Compound & Case & Functional & Remark & Shortest bond length W-W [Å] & Longest bond length W-W [Å] & Bond length W-C (to the adsorbate) [Å] & Bond length W-O (to the adsorbate) [Å] \\
\hline
clean W(110) surface & surface W atom (bonded to 10 W, and to C and O of the adsorbate; 0.1 Å above the adsorbate-free surface's top heavy atom; one of 4 alike) beside the adsorbed product of the step Ru(dmbd)(CO)3 → Ru(dmbd)(CO)2* + CO* (dmbd = 2,3-dimethylbutadiene), coverage 0.88 per nm² & r²SCAN+rVV10 & the product may have lower forms & 2.68 & 3.22 & 2.36 & 2.43 \\